1. Tl2SeS (space group #69): r2SCAN+rVV10 density 7.96 g/cm³, energy above competing phases 4 meV/atom, cohesive energy 2.97 eV/atom
2. ReZn3Cd8Te12 (space group #1): r2SCAN+rVV10 density 6.04 g/cm³, energy above competing phases 166 meV/atom, cohesive energy 2.56 eV/atom
3. Bi2Sb2S3 (space group #166): r2SCAN+rVV10 density 6.48 g/cm³, energy above competing phases 36 meV/atom, cohesive energy 3.13 eV/atom, states at Fermi level 0.03 per eV per atom
4. Hf4CN3 (space group R-3m): r²SCAN density 13.48 g/cm³, energy above competing phases 23 meV/atom, cohesive energy 7.65 eV/atom, states at Fermi level 0.26 per eV per atom
5. alpha-Co2SiO4: r²SCAN density 4.77 g/cm³, energy above competing phases 55 meV/atom, cohesive energy 5.56 eV/atom; vs experiment: density = 4.706 g/cm³ (300 K)
6. Ga2Sc6N (space group #225): r²SCAN density 4.16 g/cm³, energy above competing phases 67 meV/atom, cohesive energy 4.68 eV/atom, states at Fermi level 0.88 per eV per atom
7. Nb16F (space group #123), nonmagnetic calculation: r²SCAN density 8.34 g/cm³, cohesive energy 6.23 eV/atom, states at Fermi level 1.057 per eV per atom
8. ZrCrTe4 (space group #10): rev-vdW-DF2 density 6.53 g/cm³, energy above competing phases 38 meV/atom, states at Fermi level 0.44 per eV per atom
9. SnSr2O4 (space group #64): r²SCAN density 5.71 g/cm³, energy above competing phases -10 meV/atom, cohesive energy 5.24 eV/atom
10. HgAg2GeTeSe3 (space group #8): r2SCAN+rVV10 density 6.51 g/cm³, energy above competing phases 31 meV/atom, cohesive energy 2.89 eV/atom
11. SnCoY (space group #62), nonmagnetic calculation: r²SCAN density 7.35 g/cm³, cohesive energy 4.46 eV/atom, states at Fermi level 0.623 per eV per atom
12. SnFeF6 (space group #2): r2SCAN+U density 4.36 g/cm³, energy above competing phases -47 meV/atom